Calculated properties

ZrRhNiCu (No. 47) was studied in OFR2, where its density of states within about 0.2 eV of the Fermi level equals 0.321 states/eV per atom and its mean Fermi velocity equals 2.857 10⁵ m/s.
Within r²SCAN, Be2Mg2OTe3 (P-4m2) is found to have a mean electron effective mass of 0.33 m_e.
Within r²SCAN, iron monoboride (No. 187) is found to have a density of 6.902 g/cm³, a mean distance to the nearest neighbour of 2.024 Å, a lattice constant a of 2.632 Å, a lattice constant c of 2.673 Å and a mean distance from the Fe site to its 6 nearest neighbours of 2.024 Å. As measured, FeB (Pnma) has a density of 6.75 g/cm³.
AlInGa2S4Se2 (P1) was studied in GLLB-SC, where its calculated band gap equals 1.8 eV.
Within HISS+SOC, ZnAu2Sn (No. 225) is found to have a lowest optical phonon at the zone centre (negative if imaginary) of 55.27 cm⁻¹.
RbNa2Sc3S6 (Cm) (on the lattice of RbNa2Sc3Se6) was studied in HSE12 (remark: doubtful: a control may not isolate what it is meant to, or may not be quite as described), where its calculated band gap equals 3.6 eV.
Within HSE, Sr2RuGa (No. 160) ((0001) in-plane biaxial strain of -1.5%) is found to have a calculated band gap of 0.0 eV.
CaCuC2 (No. 38) was studied in GGA-PBEsol, where its density of states within about 0.2 eV of the Fermi level equals 0.300 states/eV per atom, its mean Fermi velocity equals 4.514 10⁵ m/s, its shear modulus (Hill average) equals 69.05 GPa, its Young's modulus (Hill average) equals 168.9 GPa, its Drude plasma energy (mean over directions) equals 3.784 eV and its resistivity times mean free path, ρλ (mean over directions) equals 17.11 10⁻¹⁶ Ω m².
Within MEAM (force field), PtNi (No. 166) ((11-20) in-plane biaxial strain of +0.5%) is found to have an energy relative to the unstrained cell of 0.688 meV/atom and a mean in-plane stress, positive in tension of 1.667 GPa.
In3GaAs3P (No. 160) was studied in GGA-PBEsol, where its volume equals 26 Å³/atom.
Within r2SCAN+rVV10, Zn5S4Se (Imm2) is found to have a hole mass (harmonic mean over directions) of 0.416 m_e.
Within HSE06+BSE, rock-salt SrSe (Fm-3m) is found to have a binding energy of the lowest direct exciton of 0.305 eV, an energy of the lowest bright exciton of 3.408 eV and a refractive index at 589 nm with excitons of 2.496. In experiments on it, the refractive index is 2.22 (at 589 nm).
ZrTi2Pt3Si3 (No. 156) was studied in r²SCAN, where its volume equals 18 Å³/atom.
Within r²SCAN, La2Ge2Se (No. 166) (constrained to the La2Ge2Te lattice) (remark: without LO-TO splitting) is found to have a highest zone-center phonon frequency of 148 cm-1.
AlIn2GaO4F4 (Cm) was studied in HISS+SOC, where its calculated band gap equals 4.9 eV.
Within HSE03, Ga2AlAs3 (No. 119) is found to have a calculated smallest direct gap of 1.599 eV.
Within SevenNet-0+D3(BJ) (machine-learned potential), RbCaCO3F (No. 187) is found to have a lowest optical phonon at the zone centre (negative if imaginary) of -33.26 cm⁻¹.
Within r2SCAN+D4, Si2Te3S (No. 8) is found to have a hole mass (harmonic mean over directions) of 1.431 m_e.
ScTiSnN (No. 164) was studied in GGA-PBEsol, where its bulk modulus equals 133 GPa.
Zr2WN3 (No. 71) was studied in r2SCAN-L, where its formation energy equals -1.2 eV/atom.
Ag2HgSiS3Se (No. 8) was studied in GGA-PBEsol, where its formation energy equals -0.3 eV/atom.
Within SevenNet-0 (machine-learned potential), In3Al2P4Sb (No. 44) (+0.8% [100] uniaxial strain) is found to have an energy relative to the unstrained cell of 0.361 meV/atom and a uniaxial stress, positive in tension of 0.562 GPa.
Within GW (G0W0 from r2SCAN), Ba4SeTe3 (Cmmm) is found to have a calculated smallest direct gap of 2.678 eV.
Within HSE, SrRuZnH6 (R3m) (on the lattice of SrRuCdH6) is found to have a calculated band gap of 3.6 eV.